Simulation summary

## Hf2ZrS4Se2 [C2/m]
PET-OMAD-S+D3(BJ) (machine-learned potential) results
ΔEf: -1.57 eV/atom